First-principles data

Crystal, Symmetry, System, Method, Remark, Result
monoclinic HfO2, P21/c, "N on O's site next to Sc on Hf's site, charge +1, spin 1/2, on the O site with 3 Hf at a mean 2.08 Å, about C1 symmetry, nucleus: O with 2 Hf at 2.02 to 2.10 Å and 1 Sc at 2.10 Å, 2.63 Å from the atom with the most spin", r2SCAN on HSE06 geometries, in a test radical the isotropic part was over 25% off the all-electron value, "isotropic ¹⁷O hyperfine constant A_iso -7.09 MHz; axial component of the ¹⁷O hyperfine tensor, (A∥ − A_iso)/2 -4.55 MHz"
sapphire (aluminum(III) oxide), -, "Ca atom occupying an Al lattice site next to the O vacancy, charge 0, spin 1/2, about C1 symmetry, nucleus: O with 4 Al at 1.87 to 2.04 Å, 1.95 Å from the atom with the most spin", DD-PBE0 on HSE06 geometries, -, "isotropic ¹⁷O hyperfine constant A_iso -21.3 MHz; axial component of the ¹⁷O hyperfine tensor, (A∥ − A_iso)/2 -4.43 MHz; ¹⁷O quadrupole coupling constant 1.55 MHz; N↑ − N↓ in the atom's Voronoi cell 0.032 electrons"